DFT results

zircon ScVO₄, pressurized to 4 GPa by HSE06+BSE -> ground-state direct-exciton binding energy 0.469 eV, refractive index at λ = 589 nm from the Bethe–Salpeter equation 2.304
rhombohedral CsBrF₂ (space group R3̄m, #166) by HSE06+BSE -> ground-state direct-exciton binding energy 3.917 eV, lowest bright exciton energy 3.294 eV
trigonal S (space group P3₂21, #154), applied [11̄00]–[112̄0] shear of +1.2% by HSE06+BSE -> ground-state direct-exciton binding energy 0.764 eV, lowest bright exciton energy 2.982 eV, refractive index at λ = 589 nm from the Bethe–Salpeter equation 2.610 [experiment: unstrained S (Fddd): refractive index 2.038 (native sulphur)]
RbBrF2 (space group P63/mmc) by HSE06+BSE -> ground-state direct-exciton binding energy 3.672 eV, lowest bright exciton energy 3.074 eV
hexagonal LiO by HSE06+BSE -> ground-state direct-exciton binding energy 2.556 eV, lowest bright exciton energy 3.626 eV
cubic MgSnF₆ (space group Fm3̄m, #225), pressurized to 16 GPa by HSE06+BSE -> ground-state direct-exciton binding energy 2.484 eV, lowest bright exciton energy 6.837 eV, refractive index at λ = 589 nm from the Bethe–Salpeter equation 1.426
cubic SrF₂, applied [001]–[110] shear of +3% by HSE06+BSE -> ground-state direct-exciton binding energy 1.284 eV, lowest bright exciton energy 7.816 eV, refractive index at λ = 589 nm from the Bethe–Salpeter equation 1.562 [experiment: unstrained SrF2 (Fm-3m): refractive index 1.5 (at 200 nm)]
monoclinic RbHBrI (space group Pm, #6), in the unit cell of CsHBrI by HSE06+BSE -> ground-state direct-exciton binding energy 0.936 eV, lowest bright exciton energy 3.603 eV, refractive index at λ = 589 nm from the Bethe–Salpeter equation 1.949
rhombohedral CsIF₆ (space group R3̄, #148), ε_biax = +1% in the (101̄0) plane by G0W0+BSE -> ground-state direct-exciton binding energy 2.327 eV, lowest bright exciton energy 5.104 eV, refractive index at λ = 589 nm from the Bethe–Salpeter equation 1.580
tetragonal Li₂O (space group P4₂/mnm, #136), ε_biax = +3% in the (001) plane by HSE06+BSE -> ground-state direct-exciton binding energy 0.688 eV, lowest bright exciton energy 4.033 eV, refractive index at λ = 589 nm from the Bethe–Salpeter equation 1.893 [experiment: unstrained Li2O (antifluorite (C1), Fm-3m): refractive index 1.644 (at 589 nm)]
orthorhombic SiSe2 (space group Ibam) by HSE06+BSE -> ground-state direct-exciton binding energy 0.507 eV
LiN3 (space group R-3m) by HSE06+BSE -> ground-state direct-exciton binding energy 3.367 eV
rhombohedral SrSb₂SnO₆ (space group R3, #146), pressurized to 4 GPa by HSE06+BSE -> ground-state direct-exciton binding energy 0.590 eV, lowest bright exciton energy 3.268 eV, refractive index at λ = 589 nm from the Bethe–Salpeter equation 2.417
monoclinic AlB₂N₃ (space group Cm, #8), pressurized to 12 GPa by HSE06+BSE -> ground-state direct-exciton binding energy 0.349 eV, lowest bright exciton energy 4.174 eV, refractive index at λ = 589 nm from the Bethe–Salpeter equation 2.312
hexagonal HfSiO₄ (space group P6₃mc, #186) by G0W0+BSE -> ground-state direct-exciton binding energy 1.298 eV, refractive index at λ = 589 nm from the Bethe–Salpeter equation 1.559
monoclinic NaLi₃Cl₂I₂ (space group C2, #5) by HSE06+BSE -> ground-state direct-exciton binding energy 0.725 eV, lowest bright exciton energy 4.452 eV, refractive index at λ = 589 nm from the Bethe–Salpeter equation 1.891
GeO2 (space group I-42d) by HSE06+BSE -> ground-state direct-exciton binding energy 1.065 eV, lowest bright exciton energy 4.853 eV, refractive index at λ = 589 nm from the Bethe–Salpeter equation 1.737 [experiment: GeO2 (amorphous): refractive index 1.603 (at 656 nm)]
orthorhombic AlNbO₄ (space group Cmmm, #65) by HSE06+BSE -> ground-state direct-exciton binding energy 0.557 eV
tetragonal ZrO₂, uniaxial [001] strain of +2% by HSE06+BSE -> ground-state direct-exciton binding energy 0.380 eV, lowest bright exciton energy 5.472 eV, refractive index at λ = 589 nm from the Bethe–Salpeter equation 2.331 [experiment: ZrO2 (tetragonal, P42/nmc): refractive index 2.05 (film, visible region, approximate)]
orthorhombic CsKNa₂C₄ (space group Pmm2, #25) by HSE06+BSE -> ground-state direct-exciton binding energy 1.514 eV, lowest bright exciton energy 4.364 eV, refractive index at λ = 589 nm from the Bethe–Salpeter equation 1.853
tetragonal BaWO₄, pressurized to 3 GPa by HSE06+BSE -> ground-state direct-exciton binding energy 1.923 eV, lowest bright exciton energy 4.768 eV, refractive index at λ = 589 nm from the Bethe–Salpeter equation 1.964 [experiment: BaWO4 (tetragonal, I41/a) at ambient pressure: refractive index 1.84 (at 1064 nm)]
LaTaO4 (space group P2/c) by HSE06+BSE (remark: doubtful) -> ground-state direct-exciton binding energy 1.090 eV, lowest bright exciton energy 5.167 eV, refractive index at λ = 589 nm from the Bethe–Salpeter equation 2.107
tetragonal Sr₂AlO₃H (space group I4mm, #107), ε_biax = -1.5% in the (110) plane by HSE06+BSE -> ground-state direct-exciton binding energy 0.647 eV, lowest bright exciton energy 5.360 eV, refractive index at λ = 589 nm from the Bethe–Salpeter equation 2.026
tetragonal ordered Ba₀.₅Ca₀.₅F₂ (space group I4₁/amd, #141), in the unit cell of SrCaF₄ by HSE06+BSE -> ground-state direct-exciton binding energy 1.518 eV, lowest bright exciton energy 8.288 eV, refractive index at λ = 589 nm from the Bethe–Salpeter equation 1.585
monoclinic C₂H₆Zn (space group P2₁/c, #14), pressurized to 1.5 GPa by HSE06+BSE -> ground-state direct-exciton binding energy 1.136 eV, lowest bright exciton energy 4.901 eV, refractive index at λ = 589 nm from the Bethe–Salpeter equation 1.949
CdI2-type SiS₂ (space group P3̄m1, #164), pressurized to 1.5 GPa by HSE06+BSE -> ground-state direct-exciton binding energy 0.262 eV, refractive index at λ = 589 nm from the Bethe–Salpeter equation 2.867
cubic LiAsF₆ (space group Fm3̄m, #225) by HSE06+BSE -> ground-state direct-exciton binding energy 3.724 eV, lowest bright exciton energy 5.511 eV, refractive index at λ = 589 nm from the Bethe–Salpeter equation 1.435
orthorhombic Li₂TaNbO₆ (space group Amm2, #38), ε_biax = +0.5% in the (001) plane by HSE06+BSE -> ground-state direct-exciton binding energy 1.622 eV, lowest bright exciton energy 3.826 eV, refractive index at λ = 589 nm from the Bethe–Salpeter equation 1.957
ZrCl4 (space group I-42m) by HSE06+BSE -> ground-state direct-exciton binding energy 2.667 eV, lowest bright exciton energy 3.502 eV, refractive index at λ = 589 nm from the Bethe–Salpeter equation 1.803
LiNbO3-type MgSiO₃, pressurized to 6 GPa by HSE06+BSE -> ground-state direct-exciton binding energy 0.587 eV, lowest bright exciton energy 7.408 eV, refractive index at λ = 589 nm from the Bethe–Salpeter equation 1.805 [experiment: MgSiO3 (clinoenstatite) at ambient pressure: refractive index 1.654 (at 589 nm, single listed index)]
SrHgC2O6 (space group R-3) by HSE06+BSE -> ground-state direct-exciton binding energy 1.243 eV, lowest bright exciton energy 3.830 eV, refractive index at λ = 589 nm from the Bethe–Salpeter equation 1.880
K2H2S (space group C2/c) by G0W0+BSE -> ground-state direct-exciton binding energy 1.123 eV, lowest bright exciton energy 5.142 eV, refractive index at λ = 589 nm from the Bethe–Salpeter equation 1.869